Computed values

Crystal, Case, Functional, Result
Ti2S3Se, sheet, DFT (PBEsol), average nearest-neighbor distance ⟨d_NN⟩ 2.415 Å; height difference Δz between the highest and lowest atoms 3.016 Å; unit-cell parameter a 3.377 Å; lattice constant b 5.860 Å; mean Ti-site bond distance (CN = 6) 2.435 Å
wurtzite ZnO, uniaxial [0001] strain of +2.4%, DFT (r2SCAN), E(ε) − E(0) 3.216 meV atom⁻¹; uniaxial tensile stress (negative in compression) 3.768 GPa